First-principles data

Task: estimate the r²SCAN result for Ga on Si's site next to P on Ge's site in zinc-blende SiGe (space group F-43m) (an ordered alloy, charge 0, C3v symmetry, local vibrational mode: the highest of 4, 2-fold degenerate).
Answer: harmonic vibrational frequency 428 1/cm and vibrational wavenumber in the harmonic approximation using a cell with 64 sites and a single k point 432 1/cm

Task: estimate the PBEsol result for the band of the symmetric Ge-H stretch of GeH3 bonded to Ge (one mode per cell) at the reacting site after the step Ge2H6(g) → GeH3* + GeH3* (at the two atoms of one dimer (bare Si and bare Ge)) on otherwise hydrogen-saturated 2×1 silicon (001) surface (cell area 2.4 nm²) (remark: the product may have lower forms).
Answer: harmonic frequency 2059 1/cm

Task: estimate the r²SCAN result for the carbon–carbon complex (C_Si–C_Si) in 4H-carborundum (4H polytype, charge +1, C1 symmetry, local vibrational mode: the 4th highest of 5, in a phonon gap) (remark: its lab check passed, but had no case like this).
Answer: harmonic vibrational frequency 688 1/cm and wavenumber ν̃ in the harmonic approximation with both defect C atoms labelled with C-13 instead of C-12 684 1/cm

Task: estimate the r²SCAN+rVV10 result for the band of the bend of CH bonded to two C and Ru (mixed with the Si-O stretch of OH bonded to Ru and Si; the 5th highest in wavenumber of 5 such; 7 modes per cell) at the reacting site before the step O-Ru(C5H5)* + H2O → O-Ru(OH)* + CpH (earlier: RuCp2 binds at O-H and loses Cp as CpH) on α-cristobalite SiO₂(101) slab bearing 4.9 single silanols (≡Si-OH) per square nanometer of surface (cell area 1.6 nm²) (remark: such values missed their lab check in r2SCAN+rVV10).
Answer: intensity-weighted average harmonic wavenumber 852 1/cm and ν̃_harm with H replaced by ²H 733 1/cm